Computed values

C₅H₁₀N₂O₆ (No. 4), under 6 GPa pressure
functional: CHGNet 0.3.0+D3(BJ) (machine-learned potential)
remark: without LO-TO splitting
highest Γ-point phonon frequency: 3491 cm⁻¹

MgGa₂GeN₄ (No. 25)
functional: PET-OMAD-S (machine-learned potential)
remark: without LO-TO splitting
highest Γ-point phonon frequency: 744 cm⁻¹

Co₄InNi (No. 187)
functional: r²SCAN+rVV10
remark: without LO-TO splitting
highest Γ-point phonon frequency: 308 cm⁻¹

KBiSe₂ (No. 127)
functional: SevenNet-0 (machine-learned potential)
remark: without LO-TO splitting
highest Γ-point phonon frequency: 149 cm⁻¹